First-principles data

Hf4Te7S, sheet
functional: PBEsol
remark: doubtful: the cell and its end members may not have kept one structure
ΔE_mix vs. isostructural 2D HfS2 and 2D HfTe2: 1.118 meV/atom